Q: What does r2SCAN+rVV10 give for the removal of one surface atom as SiCl2(g) on Si0.5Ge0.5(100)-(2×1), with one Cl on each dimer atom, after adsorbing 6.5 O per nm² (1.23 nm² cell) (remark: not checked against measurements; a rebuilt layer, which a real surface needn't reach; an upper bound; one random arrangement of the alloy)?
A: The energy of removal at the most favourable site found, using surface ligands where any are needed is 3.56 eV.

Q: What does rev-vdW-DF2//r2SCAN+rVV10 give for the removal of one surface atom as SiS(g) on initially bare NiSi(010), in the setting Pnma, whose b is the shortest axis, after adsorbing 0.9 S per nm² (1.13 nm² cell) (remark: not checked against measurements; a rebuilt layer, which a real surface needn't reach; an upper bound; the starting surface has a lower form)?
A: The energy of removal at the most favourable site found, using surface ligands where any are needed is 4.39 eV.